compound & space group & system & functional & remark & equilibrium activation energy for diffusion by the Al vacancy mechanism, relative to its most stable site (Rh-rich limit) [eV] & Al-rich equilibrium activation enthalpy of diffusion via V_Al, with its most stable site as the zero of energy [eV] \\
\hline
RhAl & Pm-3m & dissolved Li, rich limits set by the pure elements or spontaneous vacancies, ignoring other compounds & RPBE on r2SCAN geometries & the same calculation in r2SCAN missed its lab check; may not be converged with the cell's size; this route is in doubt & 2.20 & 4.11 \\